DFT results

DFT-r2SCAN gives tin impurity at the CSL Σ5 (210)[001] symmetric tilt boundary in fcc rhodium (on a Rh site at a distance of 1.1 Å from the grain boundary plane, 1 solute atom per 0.81 nm² of boundary) (remark: this method missed its lab check) a segregation energy ΔE_seg from a bulk Rh substitutional site (negative if bound) of -0.44 eV.